{"compound": "(103) tetragonal BaZn2Sn2 surface", "space_group": "I4/mmm", "method": "r2SCAN meta-GGA", "remark": "on (103), C next to Ba, H to Ba and Sn", "activation barrier Ea for dissociative adsorption of CH4(g) calculated with the r2SCAN functional [eV]": 1.872, "energy barrier for CH4 dissociation from the molecularly adsorbed state (r²SCAN) [eV]": 2.02, "CH4 dissociation TS energy (r2SCAN) [eV]": 1.87}
{"compound": "monoclinic Zn12ZrTi23O60", "space_group": "Cm", "method": "r2SCAN meta-GGA", "calculated bandgap energy [eV]": 3.18}
{"compound": "cubic ScRh4In3", "space_group": "Im-3m", "system": "neutral In vacancy defect", "method": "r2SCAN meta-GGA", "vacancy-induced Δμ_tot [μB]": 0.00}
{"compound": "Tc3FeAl4", "space_group": "Pmma", "system": "(103) surface", "method": "r2SCAN meta-GGA", "vacuum work function [eV]": 4.21}
{"compound": "cubic Mg2Ni6B", "space_group": "Fm-3m", "method": "r²SCAN+rVV10", "remark": "the magnetic order is undecided", "net magnetization [μ_B/atom]": 0.06}
{"compound": "triclinic K2GeSe3", "space_group": "P-1", "method": "r2SCAN meta-GGA", "mean atomic volume [Å³ per atom]": 31.9}
{"compound": "orthorhombic TaMnAl", "space_group": "Cmcm", "method": "r2SCAN meta-GGA", "bulk modulus B0 [GPa]": 147}
{"compound": "MgZnSnO4", "space_group": "Imma", "method": "r2SCAN meta-GGA", "calculated minimum direct energy gap [eV]": 2.18}